Calculated properties

Calculations on ordered Hf0.75Zr0.25O2 (space group P-42m) (-1% uniaxial strain along [001]) with r²SCAN (remark: doubtful: two programs disagree under PBEsol) yield a hole mass (harmonic mean over directions) of 1.697 m_e.

With GGA-PBE, we obtain for Sr2Au3Sb3O8 (space group R32) a density of states within about 0.4 eV of the Fermi level of 0.362 states/eV per atom.

With rigid-ion Morse (force field), we obtain for Zr6TiGeO16 (space group C2) (-3.6% biaxial strain in the (001) plane, other dimensions held) an energy relative to the unstrained cell of 56.62 meV/atom and a mean in-plane stress, positive in tension of -23.74 GPa.

Calculations on TiSiC2 (space group R3m) (+3.6% uniaxial strain along [0001], other dimensions held) with GGA-PBEsol (remark: doubtful) yield an energy relative to the unstrained cell of 16.41 meV/atom.

With GGA-PBEsol, we obtain for ilmenite-type NaNbO3 (space group R-3) (remark: doubtful) a hole mass (harmonic mean over directions) of 2.574 m_e.

With DFT-LDA, we obtain for GeBi3SbTe7 (space group P3m1) (-1.2% biaxial strain in the (0001) plane) a calculated smallest direct gap of 0.494 eV.

With revPBE, we obtain for NaAuSe (space group P4/nmm) a formation energy of -0.49 eV per atom.

With LAK, we obtain for PtRuGeSi (space group Pmc21) (remark: doubtful: it includes the strain energy of another functional's geometry) a formation energy of -0.50 eV per atom.

With PBE+D3(BJ), we obtain for Pt3S2Se4 (space group P3m1) (+1.5% biaxial strain in the (0001) plane, other dimensions held) a mean distance to the nearest neighbour of 2.493 Å, a shortest distance from Se to its first shell of neighbours of 2.516 Å and a longest distance from Se to its first shell of neighbours of 2.527 Å.

As measured, NdTe (Fm-3m) has an ordered moment of 1.1 μB (cubic, for Nd, 4.2 K). Calculations on NdTe (space group Fm-3m) with GGA-PBE yield a density of states within about 0.2 eV of the Fermi level of 2.529 states/eV per atom, a mean Fermi velocity of 0.971 10⁵ m/s, a spin polarisation near the Fermi level of 89.17 % and a largest spin moment on one atom of 3.289 μB.

Calculations on HfZrTiN3 (space group P3m1) (+3% biaxial strain in the (0001) plane) with GGA-PBEsol yield a lattice constant a of 3.230 Å, a lattice constant c of 7.460 Å, a density of 8.858 g/cm³, a mean distance to the nearest neighbour of 2.219 Å, a shortest distance from Zr to its first shell of neighbours of 2.257 Å and a longest distance from Zr to its first shell of neighbours of 2.314 Å.

Calculations on an ultrathin sheet of SnCdS2 (on the lattice of SnCdSe2) with r²SCAN (remark: doubtful) yield an ionization potential of 6.02 eV.

Calculations on InCu7O4 (space group C2/m) (+2.25% biaxial strain in the (001) plane) with r²SCAN yield an energy relative to the unstrained cell of 1.714 meV/atom and a mean in-plane stress, positive in tension of 0.880 GPa.

Calculations on SnSi2O6 (space group C222) (+1.2% uniaxial strain along [010]) with HSE06@PBE yield a calculated band gap of 5.13 eV.

Calculations on ordered In0.75Ga0.25Se (space group P3m1) (-1.2% uniaxial strain along [1-100]) with DFT-LDA yield a calculated smallest direct gap of 0.222 eV.

Calculations on Ge2BiAsTe5 (space group P3m1) with HSEsol yield a calculated smallest direct gap of 0.635 eV.

With B3LYP, we obtain for CuInCl4 (space group P2/m) a calculated smallest direct gap of 2.348 eV.

With GGA-PBEsol, we obtain for CoRuGeSi (space group P4mm) (-3% biaxial strain in the (110) plane) a volume of 12.2 Å³ per atom.

Calculations on TaAs2 (space group C2/m) with GGA-PBE yield a volume of 18.3 Å³ per atom.

With GGA-PBEsol, we obtain for KScTi2O6 (space group Amm2) a hole mass (harmonic mean over directions) of 1.602 m_e.

Calculations on Ge2SiN4 (space group R3m) with PET-OMat-S (machine-learned potential) yield a volume of 9.6 Å³ per atom.

Calculations on InCuOTe (space group Pmm2) with MS2 yield a density of states within about 0.2 eV of the Fermi level of 0.298 states/eV per atom and a mean Fermi velocity of 4.407 10⁵ m/s.

Calculations on Hf2N2O (space group I4/mmm) with PET-OMat-S+D3(BJ) (machine-learned potential) yield a bulk modulus of 165 GPa.

When NbN (phase not stated) is measured, the formation enthalpy is -59 kcal/mol (298 K). Calculations on delta′-NbN (space group P63/mmc) (started as NiAs type) with DFT-LDA (remark: doubtful: it includes the strain energy of another functional's geometry) yield a formation energy of -1.61 eV per atom.